Calculated properties

MnCo₇ (Fm3̄m)
functional: HSE
net magnetic moment: 2.02 μB per atom

Sr3CaN2Cl2 (R-3m)
functional: GGA-PBEsol
remark: without LO-TO splitting
highest zone-center phonon frequency: 422 cm⁻¹

Cs3SeO4H (P-43m), on the lattice of Cs3SO4H
functional: HSE
mean distance to the nearest neighbour: 2.250 Å
mean distance from the Se site to its 4 nearest neighbours: 1.641 Å

Ra2Zn4AsP3 (Amm2)
functional: r2SCAN+rVV10
volume: 22.2 Å³ per atom

SrGa₂B₂N (I4/mmm), pressurized to 5 GPa
functional: GGA-PBEsol
density of states within about 0.2 eV of the Fermi level: 0.199 states/eV per atom

Na₂HfSeO₆ (R3̄), in the unit cell of Na₂HfTeO₆
functional: HSE
remark: without LO-TO splitting
highest zone-center phonon frequency: 812 cm⁻¹

CaB₂Te₄ (Cccm)
functional: HSE
remark: doubtful
hole mass (harmonic mean over directions): 0.406 m_e

Hf₄Pd (I4/mmm)
functional: OFR2
density of states within about 0.2 eV of the Fermi level: 1.027 states/eV per atom